The etch step (*Si)2SiF2 + H2O(g) → (*Si)SiF2(OH) + *SiH (H2O breaking the Si-Si back bond; once the site has reacted with 1 HF) on silicon (100)-(2×1) with a single hydrogen on each dimer atom (in-plane supercell area: 1.18 nm2) was studied in ωB97M-V//r2SCAN+rVV10 (remark: not checked against measurements), where its pre-reaction adsorption energy, negative for a bound state equals -0.27 eV and its reaction energy referenced to the separated reactants equals -0.94 eV.
The reaction O-H* + SiH3(NiPr2) → O-SiH3* + HNiPr2 (first ligand exchange) on amorphous SiO2 surface with an OH density of 4.1 nm⁻² (1.45 nm² simulation cell) was studied in ωB97M-V//r2SCAN+rVV10 (remark: not checked against measurements; one patch of a glass that a learned potential made; the reference surface relaxed to a lower form), where its adsorption energy prior to reaction, negative for binding equals -1.09 eV, its ΔE_rxn from the separated reactants to the separated products equals -0.69 eV, its energy of the separated products relative to the separated reactants, at the best site found equals -0.79 eV, its reaction energy excluding product desorption (separated reactants to adsorbed products) equals -1.28 eV and its E_des of the gaseous product equals 0.59 eV.